Simulation summary

Crystal, System, Theory, Remark, Energy of the activated complex relative to the reactant in the gas phase [eV]
H loss from SiHCl3* to give SiCl3* and H* on the Si-terminated (110) facet of Mo3Si already carrying 14.8 F adatoms per nm², slab cell with a surface area of 1.35 nm², r2SCAN+rVV10//rev-vdW-DF2, "the same calculation in rev-vdW-DF2 missed its lab check on clean surfaces' barriers; the layer has a lower arrangement that the search missed; the surface itself rearranges; counts from the reactant's rearranged layer; the top may be too high, as its layer is in a higher form than the reactant's; may include a further rebuilding of the surface; the barrier may be too low, as DFT didn't follow the whole path", 0.85
the reaction HCOOH* → COOH* + H* on Ir(111) precovered with 1.2 (EtCp) per nm², 1.61 nm² cell, r2SCAN+rVV10//rev-vdW-DF2, the same calculation in rev-vdW-DF2 missed its lab check on clean surfaces' barriers; any barrier to entering the layer is left out, -0.27